DFT results

LDA run on W3MoO12 in I4mm finished: theoretical smallest direct gap = 0.322 eV
r2SCAN+rVV10 run on Nb2O5 in Pmmn finished: energy relative to the Cmmm structure = -17.60 meV/atom
PW91 run on AuAg3In3Ga in Amm2 finished: density of states within about 0.2 eV of the Fermi level = 0.322 states/eV per atom
r²SCAN run on In2GaAlN4 in Pm, +2% [010] uniaxial strain, lateral dimensions fixed finished: mean electron mass = 0.13 electron masses